DFT results

According to r²SCAN on HSE06 geometries, the H–O complex ($\mathrm{H_{i}}$–$\mathrm{O_{i}}$) in monoclinic zirconia [P2$_1$/c] (charge 0, spin 1/2, about C1 symmetry, nucleus: Zr with 7 O at 2.04 to 2.30 Å, 2.22 Å from the atom with the most spin) (remark: this charge is never the stable one; the isotropic part is numerically unsure by about 3 MHz; the isotropic part lacks core polarization; in a test radical the isotropic part was over 25% off the all-electron value) has an isotropic ⁹¹Zr hyperfine coupling a of 7.54 MHz.